DFT results

We ran CCSD(T) (Psi4, basis: jun-cc-pV(T+d)Z, threshold: 0.0005) on the F$_{3}$Si-OSiF$_{3}$ + HF + H$_{2}$O reaction and found that its energy barrier is 0.154 eV.

We ran CCSD(T) at the basis limit on the elimination of CO from (H$_{3}$C)$_{3}$Si-OCF and found that its energy barrier is 0.670 eV and its E(products) − E(reactants) is -2.323 eV.

We ran MP2 (Psi4, basis: jun-cc-pV(Q+d)Z) on the elimination of COF$_{2}$ from F$_{2}$(H$_{3}$SiO)Si-OCF$_{3}$ and found that its energy barrier is 1.417 eV.

We ran CCSD(T) at the basis limit on the reaction of HF with F2Si in an F-capped Si2O2 ring and found that its energy barrier is 0.508 eV and its E(products) − E(reactants) is -1.901 eV.

When the elimination of SiO from H$_{3}$Si-OSiF is calculated with MP2 (Psi4, basis: cc-pwCVTZ, core: correlated), the energy barrier is 1.799 eV.

We ran CCSD(T) at the basis limit on H$_{3}$Si–OCH$_{3}$ + HF and found that its energy barrier is 0.700 eV.

We ran OrbMol (a learned potential, on PBE0 structures) on the elimination of CF$_{2}$ from (H$_{3}$C)$_{3}$Si-CF$_{3}$ and found that its energy barrier is 1.665 eV and its E(products) − E(reactants) is 0.761 eV.

We ran CCSD(T) at the basis limit on the elimination of CF$_{2}$ from F$_{3}$Si-CF$_{3}$ and found that its energy barrier is 1.202 eV and its E(products) − E(reactants) is 0.389 eV.

We ran CCSD(T) at the basis limit on F$_{3}$Si–OCH$_{3}$ + HF and found that its energy barrier is 0.680 eV and its E(products) − E(reactants) is -0.235 eV.

When the reaction of HF and H2O with F(H3SiO)2Si-OSiH3 is calculated with ωB97M-V (Psi4), the energy barrier is 0.065 eV.

We ran CCSD(T) at the basis limit on (H$_{3}$SiO)$_{3}$Si–OH + HF and found that its energy barrier is 0.851 eV and its E(products) − E(reactants) is -0.431 eV.

We ran ωB97M-V (Psi4) on the F(H$_{3}$SiO)$_{2}$Si-OH + HF + H$_{2}$O reaction and found that its energy barrier is -0.073 eV.